interstitial O2 in a-InGaZnO with In:Ga:Zn = 5:1:3 was studied in HSE06 (relaxed in HSE06) (remark: a learned potential made the glass; not checked against measurements, and a related check on crystals missed), where its standard deviation of the (0/-1) charge transition level across sites adjacent to voids equals 0.36 eV. a silicon monovacancy near the interface of Si2N2O with the (001) face of silicon (3.5 Å into the Si from interface 2, at a site bonded to 4 Si) was studied in DFT-HSE06 (remark: one site in one model; includes a wider rearrangement of the stack; the carrier is trapped on other atoms nearby; this method missed its lab check; includes rebonding), where its vertical transition level relative to the Si valence band maximum, q = -2 → -1 equals 0.71 eV, its E(q = -1, geometry of q = -2) − E(q = -1, relaxed geometry) equals 0.27 eV and its mass-weighted distortion ΔQ (-1/-2) equals 8.4 amu^½ Å. a single F adatom on clean GaAs(110) was studied in transition-state theory on rev-vdW-DF2 with r2SCAN+rVV10's prefactor (remark: the same calculation in r2SCAN+rVV10 missed its lab check on barriers; the prefactor is assumed, and may be tenfold off), where its per-path rate constant for hopping in the lowest-barrier direction at 25 °C equals 70 s⁻¹, its per-path rate constant for hopping in the lowest-barrier direction at 100 °C equals 12000 s⁻¹, its per-path rate constant for hopping in the lowest-barrier direction at 250 °C equals 4.1e+06 s⁻¹ and its per-path rate constant for hopping in the lowest-barrier direction at 400 °C equals 1e+08 s⁻¹. Within r2SCAN with HSE06 band edges, an iron interstitial defect (Fe(i)) in cubic InAl3P4 [P-43m] (an ordered alloy) (remark: a lower state may be missing) is found to have a zero-phonon line for electron capture in charge state +2 of 1.65 eV, a Franck–Condon relaxation energy on electron trapping by the +2 charge state of 0.15 eV, an average vibrational quantum for electron capture by a centre of charge +2 of 39 meV, a lower bound on the Huang–Rhys factor S for electron capture in charge state +2 of 3.8, a configuration-coordinate crossing-point barrier for electron capture by the +2 charge state of 3.78 eV and an emission linewidth at room temperature for electron capture by the +2 charge state of 0.22 eV. Within DFT-r2SCAN, an interstitial Ti solute atom in hydrogenated amorphous silicon carbonitride SiCN:H (21% H) (charge 0, mean over cells) (remark: not checked against measurements; the glass is a bond-switching model; a saddle is unconfirmed; the guest binds to a flaw of the glass in some cells; a lower path may be missing) is found to have a barrier to diffuse 10 Å from its lowest-energy site of 4.24 eV. Within r2SCAN+rVV10, a bilayer of GaSe-type GaInS2 (S-Ga-In-S from the bottom) on ZrS2 with its upper layer shifted 7/12 of the cell's long diagonal from AbC CaaC stacking (sites lettered from the bottom, anions in capitals, strained to a common lattice, AbC AbbA is at 1/3) (remark: not checked against measurements) is found to have an energy relative to AbC AbbA stacking of 17.72 meV per unit cell, an interlayer spacing d (between the facing atomic planes) of 3.179 angstrom and an electrostatic potential of the top vacuum region relative to the bottom one of -389.3 mV. The etch step CF4(g) → CF3 (on 1 Ru) + F (on 1 Ru), where the CF3 is held only through its F, with no bond from its C to the surface (CF4 breaking its C-F bond) on bare RuO2(110) (1.18 nm² cell) was studied in rev-vdW-DF2//r2SCAN+rVV10 (remark: not checked against measurements; its electronic state is in doubt; r2SCAN+rVV10's magnetism here may be an artefact), where its energy of adsorption before the reaction step (negative if bound) equals -0.34 eV. polar orthorhombic (Pca21) ZrO2 with Ca on 6.25% of the cation sites and compensating vacancies on 3.12% of the O sites (clamped to the polar phase's (001) plane at +2% biaxial strain, in its own lowest orientation, one quasi-random Zr30Ca2O62 cell) was studied in DFT-r2SCAN (remark: not checked against measurements; the polar phase is strongly distorted), where its ΔE relative to the polar Pca2_1 film equals -18.8 meV per formula unit. A C atom (bonded to 3 H and B) of intact adsorbed BMe3 on bare TiN(100) (coverage 0.86 per nm²) was studied in RPBE ΔSCF on r2SCAN+rVV10 geometries (remark: its lab check passed, but had no case like this; the hole is probably overscreened in this small cell), where its binding energy of the C 1s photoemission line (zero at the Fermi level, calibrated using one measured line) equals 284.68 eV. Within G0W0@ωB97X-D3(BJ)//ωB97X-D3(BJ), gaseous InF2I (name: difluoroiodoindium) (remark: not checked against measurements) is found to have a binding energy of occupied level 2, counted from the highest, with levels of like energy grouped of 12.4 eV, a binding energy of occupied level 3, counted from the highest, with levels of like energy grouped of 13.9 eV, a binding energy of occupied level 4, counted from the highest, with levels of like energy grouped of 14.3 eV, a binding energy of occupied level 5, counted from the highest, with levels of like energy grouped of 14.4 eV, a binding energy of occupied level 6, counted from the highest, with levels of like energy grouped of 16.0 eV and a binding energy of occupied level 7, counted from the highest, with levels of like energy grouped of 22.0 eV. the reaction Ru(Me-amd)2(CO)2* → Ru(CH3NC(CH3)NCH2)(Me-amd)(CO)2* + H* on Ru(0001) precovered with 5.0 O per nm² (1.59 nm² cell, Me-amd: N,N'-dimethylacetamidinate) was studied in RPBE//rev-vdW-DF2 (remark: the reactant is unbound in this method, so this means little), where its E_a from the adsorbed reactant equals 0.59 eV. An O atom (bonded to 2 Ga and 1 Zn; 2.59 Å from the defect) at interstitial H (charge -1; as H on metal; nearest metals Ga at 1.6 Å, Zn at 2.1 Å, Ga at 2.3 Å, Ga at 2.9 Å and Ga at 3.1 Å) in amorphous Ga-Zn oxide (Ga:Zn = 2:1) was studied in DFT-r2SCAN (remark: such values missed their lab check; a learned potential made the glass; usually not the lowest form at this charge; includes a lasting rearrangement of the glass), where its C_Q(¹⁷O) equals 3.39 MHz and its quadrupolar asymmetry equals 0.85. a free-standing wurtzite (P6_3mc) GaN(0001) slab with 6 cation layers (2×2 cell, with 3 × (OH⁻ added on the positive face and H⁺ added on the negative face) per 35 Å² cell) was studied in r2SCAN+rVV10 (remark: not checked against measurements), where its in-plane surface stress τ in the direction of the 6.37 Å cell vector (positive in tension) equals 1.89 N/m, its in-plane surface stress normal to the 6.37 Å lattice vector (positive = tensile) equals 1.33 N/m and its absolute in-plane shear surface stress parallel to the 6.37 Å cell edge equals 0.00 N/m. The 12 O atoms (those within 4 Å of the defect) at interstitial H (charge -1; as H on metal; nearest metals In at 1.8 Å, In at 1.9 Å, In at 3.1 Å, In at 3.3 Å and Ga at 3.4 Å) in amorphous In-Ga-Zn oxide (In:Ga:Zn = 3:1:1) was studied in DFT-r2SCAN (remark: not checked against measurements; a learned potential made the glass; usually not the lowest form at this charge; without the cell's charged background, about 0.2 eV higher per unit of positive charge), where its average initial-state O 1s core-level binding energy shift relative to the same atoms in the defect-free structure equals -0.15 eV. Mg transport along the Σ11 (113)/[1-10] symmetric tilt grain boundary in face-centred cubic Rh was studied in RPBE (remark: the same calculation in r2SCAN missed its lab check), where its E_seg relative to the most stable bulk Rh site (negative = bound) equals -0.21 eV. Within r2SCAN + one-dimensional multiphonon theory with HSE06 coupling, Sc on Zr's site in monoclinic ZrO2 [P21/c] (net spin 1 μB at charge 0 and 0 μB at charge -1) (remark: the same atoms are lower as another defect; depends on the cell's size; the host also self-traps holes; from an extrapolated curve; near or past the s-wave limit, so it only shows fast capture; such values missed their lab check badly, and real capture can be far faster) is found to have a hole capture cross section by direct multiphonon emission at room temperature for the defect in charge state -1 of 4.9e-14 cm². gaseous Se(NH2)(NEt2) (name: amido(diethylamido)selenium) was studied in ωB97X-D3(BJ), where its q_Hirshfeld(Se) equals 0.15 e, its Hirshfeld partial charge on the amido ligand equals -0.06 e and its Hirshfeld charge on the NEt2 ligand equals -0.09 e. Within DFT-PBEsol, a perovskite CaTiO3/CaZrO3 (111) superlattice (2 and 2 cation planes in turn, stress-free, space group Pc) (remark: not checked against measurements) is found to have a lowest zone-centre optical mode frequency (40-atom cell, LO–TO splitting neglected) of 93 cm^-1 and a frequency of the highest zone-center optical mode (40 atoms per cell, no LO/TO splitting) of 787 cm^-1. Within DFT-r2SCAN, a substitutional gallium impurity at the tin site (Ga(Sn)) in rutile SnO2 [P42/mnm] (net spin 1 μB at charge 0 and 0 μB at charge -1) (remark: such energies were too low in their lab check) is found to have a photon energy of vertical emission on electron capture at charge 0, if radiative of 1.31 eV and a vertical excitation energy from the VBM to the defect level, initial charge state 0 of 0.47 eV. Within LAK on r2SCAN geometries, an O atom (bonded to 2 In and 1 Ga; 4.00 Å from the defect) at an O vacancy holding one H (charge -1; as H on metal; the missing O was bonded to 4 In; nearest metals In at 1.9 Å, In at 1.9 Å, In at 2.2 Å, In at 2.7 Å and In at 3.9 Å) in amorphous In-Ga-Zn oxide (In:Ga:Zn = 4:1:1) (remark: such values missed their lab check; a learned potential made the glass; it may ionize in a larger cell; metals trap two of the electrons, and in HSE06 such forms are almost never as stable as charge +1) is found to have a C_Q(¹⁷O) of 2.99 MHz. Within DFT-r2SCAN, a substitutional tin impurity at the boron site (Sn(B)) in hexagonal NbB2 [P6/mmm] is found to have a Bader charge on Sn of -0.28 e, a Sn magnetic moment of 0 Bohr magnetons, a relaxation volume ΔV_rel of 20.4 Å³, a closest Sn-B contact of 2.09 angstrom and a closest Sn-Nb contact of 2.65 angstrom. the Langmuir–Hinshelwood reaction between Al(CH3CH(CH2)CH3)2* and RuF5* yielding Al(CH3CH(CH2)CH3)2F* and RuF4* on the Al/Ru-terminated RuAl(110) slab was studied in harmonic transition-state theory on r2SCAN+rVV10//rev-vdW-DF2 (remark: the same calculation in rev-vdW-DF2 missed its lab check on barriers; a lower minimum lies just before the saddle; the slab's lower magnetic state isn't used), where its lg(k_f/s⁻¹) at 200 °C, site-normalised, unit coverages equals 9.4, its lg(k_f/s⁻¹) at 300 °C, site-normalised, unit coverages equals 10.1 and its lg(k_f/s⁻¹) at 400 °C, site-normalised, unit coverages equals 10.5. the reaction SiH3Br* → SiH2Br* + H* on Sc/Si-terminated ScSi(010) (axes c < a < b) was studied in harmonic transition-state theory on RPBE//rev-vdW-DF2 (remark: it probably has a faster way to split; no saddle was found on the path), where its log10 of the probability of reaction per surface impingement from the gas at 300 °C equals 0.0. An isolated [2-1-10] wire in vacuum, 1.56 nm in diameter, of hexagonal TaN [P-6m2] (52 atoms per repeat, as Ta26N26) was studied in PBEsol on rescaled r2SCAN geometries, where its maximum magnetic moment per atomic site equals 0.30 Bohr magnetons, its minimum atomic magnetic moment m_min (negative when opposite to the largest moment) equals -0.02 Bohr magnetons and its sum of local magnetic moments per 52-atom cell equals 0.99 Bohr magnetons.